DFT results

* GaSF in Pnnm, 2D slab, 2 layers thick: r2SCAN+D3(BJ) cleavage energy 0.4 J/m²
* Hf2ZrSe6 in C2/m, 2D slab, 1-layer slab: PET-OMAD-S+D3(BJ) (machine-learned potential) cleavage energy 0.7 J/m²
* Hf2SeTe3 in Pm, 2D slab, 2 layers thick: rVV10 cleavage energy 0.4 J/m²
* TiMoS4 in Cm, 2D slab, 2 layers thick: r2SCAN+D3(BJ) cleavage energy 0.5 J/m²